Computed values

HSE06-D3(BJ)//r²SCAN+rVV10 predicts that the reaction O-H* + Ru(dmbd)(CO)3 → O-Ru(CO)3(dmbd·H)* (Ru(dmbd)(CO)3 = tricarbonyl(2,3-dimethylbutadiene)ruthenium) at a full inhibitor layer of acetic acid (bound by AcOH + OH* → C2H3O2* + H2O; 0.7 per nm²) on methylated a-SiO$_2$ (SiOCH model) with 2.8 Si-CH$_3$ and 1.4 OH per nm² (1.45 nm² cell) (remark: not checked against measurements; an unconfirmed saddle; one patch of a glass that a learned potential made; the slab may have a lower form) has a transition-state energy (relative to the separated reactants) of 1.84 eV, an activation barrier (from the adsorbed state) of 2.52 eV and a shift of the transition-state energy by the inhibitor (inhibited less uninhibited surface, each at its best site) of 1.32 eV.